DFT results

Within HSE06, intermetallic CoAl8 (I4/mmm) is found to have a lowest optical phonon at the zone centre (negative if imaginary) of 107.9 cm⁻¹.
Within SevenNet-l3i5 (machine-learned potential), YLu2As3 (I4/mmm) is found to have an elastic constant C44 of 32.68 GPa, a Poisson's ratio (Hill average) of 0.273, a longitudinal speed of sound in a polycrystal of 4.208 km/s, a transverse speed of sound in a polycrystal of 2.353 km/s and an elastic Debye temperature of 271.0 K.
hafnium zirconium phosphide (HfZr3P4) (P-3m1) (P-3m1-ordered, unlike-pair fraction 5%) was studied in PET-OMAD-S (machine-learned potential), where its energy relative to the P3m1 order equals 0.503 meV/atom.
thallium copper indium chloride (TlCu2InCl6) (R-3) ([11-20] axis strained uniaxially by -0.75%) was studied in GW (G₀W₀@r²SCAN), where its calculated smallest direct gap equals 2.751 eV.
Within PBEsol, magnesium lead tin telluride (MgPbSn2Te4) (Cmmm) is found to have a volume of 30.3 Å³/atom.
Within MACE-MPA-0 (machine-learned potential), In1 O1 Se2 Y1 (P4/nmm) is found to have an energy of formation of -1.82 eV/atom.
hafnium tin selenide (HfSn4Se10) (P-3m1) (+1.5% (0001) biaxial strain) was studied in r²SCAN+D3(BJ), where its lattice constant a equals 3.866 Å, its lattice constant c equals 30.77 Å, its density equals 6.019 g/cm³, its mean distance to the nearest neighbour equals 2.717 Å, its shortest distance from Sn to its first shell of neighbours equals 2.723 Å and its longest distance from Sn to its first shell of neighbours equals 2.724 Å.
Within PBEsol, intermetallic Au2ZnIn3 (Pn-3m) is found to have an energy of formation of -0.19 eV/atom.
Mg2 O4 S1 (P2/c) was studied in r²SCAN+D3(BJ), where its volume equals 14.9 Å³/atom.
Ca1 O8 Se2 Tl2 (R-3m) was studied in SevenNet-0 (machine-learned potential), where its elastic constant C44 equals 1.22 GPa and its Poisson's ratio (Hill average) equals 0.400.
Within r²SCAN+D3(BJ), SrLi4P2 (Cmmm) is found to have a calculated band gap of 0.00 eV.
Within WC, BaZrO3 (I4/mcm) (+2.25% shear strain between [100] and [001]) (remark: doubtful: the result may have an error that comes from the set-up or the analysis) is found to have a mean electron mass of 0.50 m_e.
Within PBEsol, Br1 Cl3 Cr1 Cu1 (P1) (remark: not the ground state) is found to have a volume of 24.8 Å³/atom.
gold thallium bromide (AuTlBr4) (C2/m) was studied in r²SCAN+rVV10, where its lattice constant a equals 7.741 Å, its lattice constant b equals 12.86 Å, its lattice constant c equals 4.169 Å, its density equals 6.130 g/cm³, its mean distance to the nearest neighbour equals 2.608 Å and its β of the conventional cell equals 109.8 °.
As1 Br2 Cl1 Pb3 (P4/mmm) was studied in r2SCAN (remark: doubtful: differences from other cells or methods may come from unequal k-meshes, smearings or other settings), where its bulk modulus equals 38 GPa.
Within HSE06, As2 O6 Ra1 (P-31m) is found to have an elastic constant C33 of 170.7 GPa, an elastic constant C44 of 40.30 GPa, a Poisson's ratio (Hill average) of 0.290, a longitudinal speed of sound in a polycrystal of 5.633 km/s, a transverse speed of sound in a polycrystal of 3.061 km/s and an elastic Debye temperature of 422.3 K.